## ordered Ge0.375Si0.625 (R3m, rhombohedral), uniaxially strained by -0.8% along [0001]
PET-OMAD-S (machine-learned potential) results
lowest optical phonon at the zone centre (negative if imaginary): 55.27 cm⁻¹

## Ga5P3Se3 (Pmm2, orthorhombic)
DFT-PBEsol results
lowest optical phonon at the zone centre (negative if imaginary): 41.11 cm⁻¹